r²SCAN+rVV10 run on SrIn4I6 in P4/mnc finished: net spin moment = 0.0 μB/atom
r²SCAN+rVV10 run on KCu₄P₂ in #166 finished: net spin moment = 0.0 μB/atom
r²SCAN run on IrPtSnSb in #156 finished: net spin moment = 0.0 μB/atom
r²SCAN run on Zr2Sb in I4/mmm finished: net spin moment = 0.0 μB/atom